{"formula": "HfAg3NaTe4", "sg": "P-43m", "case": "(311)-oriented surface", "xc": "r2SCAN", "remark": "perhaps lowered by a distortion", "surface energy [J/m2]": 0.36}
{"formula": "AlInCu2Te4", "sg": "I-4", "xc": "r2SCAN+rVV10", "lattice thermal conductivity along a at 300 K by the Boltzmann equation in r2SCAN [W/(m K)]": 8.49, "lattice thermal conductivity along b at 300 K by the Boltzmann equation in r2SCAN [W/(m K)]": 8.49, "lattice thermal conductivity along c at 300 K by the Boltzmann equation in r2SCAN [W/(m K)]": 7.85, "free path beyond which half of the heat is carried at 300 K by the Boltzmann equation in r2SCAN [nm]": 179.0, "mean lattice thermal conductivity with one isotope of each element at 300 K by the Boltzmann equation in r2SCAN [W/(m K)]": 8.40, "share of the heat-carrying phonons' scattering that is by four-phonon collisions at 300 K by the Boltzmann equation in r2SCAN [%]": 17.0}
{"formula": "hexagonal InYO3", "sg": "P63cm", "xc": "r2SCAN, of the electrons alone, at long wavelengths", "birefringence": 0.028, "refractive index": 2.013}
{"formula": "zincblende CoO", "xc": "Boltzmann equation in r2SCAN+U", "remark": "without scattering by spins", "ratio of the best direction's lattice thermal conductivity to the worst's at 300 K by the Boltzmann equation in r2SCAN+U": 1.00, "lattice thermal conductivity in its worst direction at 300 K by the Boltzmann equation in r2SCAN+U [W/(m K)]": 73.71, "mean lattice thermal conductivity at 300 K by the Boltzmann equation in r2SCAN+U [W/(m K)]": 73.71}
{"formula": "Hf5O2", "sg": "C2/c", "case": "(22-1)-oriented surface", "xc": "r2SCAN", "work function [eV]": 3.82}
{"formula": "BeNi6Si", "sg": "P4/mmm", "xc": "Meep, on r2SCAN", "wire-grid extinction ratio at 193 nm [dB]": 19.3, "wire-grid transmittance at 193 nm [%]": 28}
{"formula": "BiLiSi2O6", "sg": "C2/c", "xc": "r2SCAN", "bulk modulus [GPa]": 78}
{"formula": "KCoO2", "sg": "P4/nmm", "xc": "r2SCAN", "formation energy [eV/atom]": -1.46}